First-principles data

Zr3Pd4 (R-3, No. 148), Cu_Pd (site 2 of 3), 1/16 substitution; PET-MAD-S 1.6 (machine-learned potential); substitution energy 1.10 eV
PdCuZn2 (P4/mmm, No. 123), Ag_Pd, 1/8 substitution; PET-OMAD-S (machine-learned potential); substitution energy 1.20 eV
lead dioxide (Pnma, No. 62), Zr_Pb, 1/8 substitution; hybrid DFT (HSE06) (remark: doubtful: it includes the strain energy of another functional's geometry); substitution energy -8.45 eV
stannite copper zinc germanium selenide (I-42m, No. 121), Al_Cu, 1/10 substitution; r2SCAN+rVV10; substitution energy 0.11 eV
Al4Hf2ZrC6 (R3m), Pb substituting for Al (site 3 of 4), 1 in 16; BEEF-vdW (remark: doubtful: it includes the strain energy of another functional's geometry); substitution energy 3.96 eV
IST (C2/m, No. 12), Cl_Te, 1/10 substitution; PET-OMat-S (machine-learned potential); substitution energy -1.19 eV
A15 V3Ir (Pm-3n), Li substituting for Ir, 1 in 8; r2SCAN+SOC; substitution energy 4.18 eV
ordered SnS1.5Te0.5, Bi_Sn (next to 4 S and 2 Te) in a sheet, 1/12 substitution; r2SCAN+D3(BJ); substitution energy 1.16 eV
niobium monosulfide (P3m1, No. 156), Na_Nb, 1/18 substitution; r2SCAN+D3(BJ); substitution energy -0.18 eV
V4AlSe8 (F-43m, No. 216), Mo_V, 1/8 substitution; DFT-PBEsol; substitution energy 0.28 eV
Zn3S2Se (P63mc, No. 186), Te_S (site 1 of 2), 1/16 substitution; DFT (r2SCAN); substitution energy 1.25 eV
CuHg2GaSe4 (I-4, No. 82), Ni_Ga, 1/5 substitution; DFT (r2SCAN); substitution energy 1.55 eV
La4Pt3Ni (Pmm2, No. 25), Pd_Ni, 1/4 substitution; WC (remark: doubtful: it includes the strain energy of another functional's geometry); substitution energy -1.36 eV
BaSi4O9 (P-6c2), Nb substituting for Si (6-fold site), 1 in 8; MACE-MPA-0 (machine-learned potential); substitution energy 0.54 eV
NiRh2S4 (I41/amd), Br substituting for S, 1 in 16; r2SCAN+rVV10 (remark: doubtful: it includes the strain energy of another functional's geometry); substitution energy 0.54 eV
Ba2IrAgN (P4/mmm), C substituting for N, 1 in 6; MACE-MPA-0 (machine-learned potential); substitution energy 1.13 eV